InGaAl3Sb5 [R3m] was studied in DFT (r2SCAN), where its volume equals 30.4 Å³/atom.
Within hybrid DFT (HSE06), CsMgZn3Sb3 [Pmm2] is found to have a volume of 29.3 Å³/atom.
TlAlPAs [R3m] was studied in PET-OMAD-S (machine-learned potential), where its volume equals 24.9 Å³/atom.
Within HSE06+D3(BJ), LiGaSSe [R3m] is found to have a volume of 18.4 Å³/atom.